Compound & Space group & System & Theory & Remark & Result \\
\hline
delta-Pd2Al3 & P-3m1 & +3% biaxial strain in the (11-20) plane, other dimensions held & PBEsol & doubtful & strain energy per atom 26.77 meV atom⁻¹ \\
ordered ZnS₀.₅Se₀.₅ & P3m1, no. 156 & [112̄0] axis strained uniaxially by +3% & Stillinger-Weber (force field) & - & strain energy per atom 5.059 meV atom⁻¹; uniaxial stress (tension positive) 2.580 GPa \\
In₂AlAsSb₂ & Imm2, no. 44 & -3% (001) biaxial strain & LDA & doubtful & strain energy per atom 13.51 meV atom⁻¹ \\
ordered CoGe₀.₂₅Si₀.₇₅ & R3, no. 146 & shear strain of +2.4% between the [0001] and [112̄0] directions & PBEsol & - & strain energy per atom 2.227 meV atom⁻¹; shearing stress 2.730 GPa \\
ordered Si₀.₁₂₅Ge₀.₈₇₅ & Pmm2, no. 25 & shear strain of +2.25% between the [100] and [010] directions & PBE & - & strain energy per atom 1.145 meV atom⁻¹; shearing stress 0.773 GPa \\
NaBaZrBiO6 & F-43m & +0.5% biaxial strain in the (001) plane & PBEsol & - & strain energy per atom 0.603 meV atom⁻¹; average in-plane normal stress (+ tensile, − compressive) 1.642 GPa \\
Sr₃CrN₃ & P6₃/m, no. 176 & [0001] axis strained uniaxially by +3% & SevenNet-l3i5 (machine-learned potential) & - & strain energy per atom 0.858 meV atom⁻¹; uniaxial stress (tension positive) 0.492 GPa \\
In3GaO6 & R3 & -2.4% biaxial strain in the (0001) plane & PBEsol & - & strain energy per atom 15.85 meV atom⁻¹; average in-plane normal stress (+ tensile, − compressive) -8.695 GPa \\
ordered In₀.₇₅Al₀.₂₅P & Cm, no. 8 & [001] axis strained uniaxially by -0.8% & vdW-DF-cx & - & strain energy per atom 0.441 meV atom⁻¹; uniaxial stress (tension positive) -0.715 GPa \\
Ga2Al3P2As3 & Imm2 & -1% biaxial strain in the (100) plane & PET-OMAD-S+D3(BJ) (machine-learned potential) & - & strain energy per atom 2.008 meV atom⁻¹; average in-plane normal stress (+ tensile, − compressive) -1.528 GPa \\
MgCuP & Pnma, no. 62 & shear strain of +4.5% between the [100] and [001] directions & PET-MAD-S 1.6 (machine-learned potential) & - & strain energy per atom 4.794 meV atom⁻¹; shearing stress 2.339 GPa \\
BaTiO3 & Amm2 & +1% uniaxial strain along [010] & SevenNet-0 (machine-learned potential) & - & strain energy per atom 0.556 meV atom⁻¹; uniaxial stress (tension positive) 1.288 GPa \\
NiSnSe & P213 & -2% biaxial strain in the (111) plane & PET-MAD-S 1.6 (machine-learned potential) & - & strain energy per atom 8.691 meV atom⁻¹; average in-plane normal stress (+ tensile, − compressive) -3.857 GPa \\
Nb₂Mo₄IrPt & Pm, no. 6 & [010] axis strained uniaxially by +0.8% & PET-OMAD-S (machine-learned potential) & - & strain energy per atom 1.019 meV atom⁻¹; uniaxial stress (tension positive) 2.635 GPa \\
ordered Ga₀.₇₅Al₀.₂₅P₀.₂₅As₀.₇₅ & R3m, no. 160 & +2% (0001) biaxial strain & PET-MAD-S 1.6+D3(BJ) (machine-learned potential) & - & strain energy per atom 8.375 meV atom⁻¹; average in-plane normal stress (+ tensile, − compressive) 3.003 GPa \\
TiWCo₆ & P4/mmm, no. 123 & (001) plane strained biaxially by +2.25%, remaining dimensions unchanged & PET-OMat-S (machine-learned potential) & - & strain energy per atom 16.37 meV atom⁻¹; average in-plane normal stress (+ tensile, − compressive) 9.527 GPa \\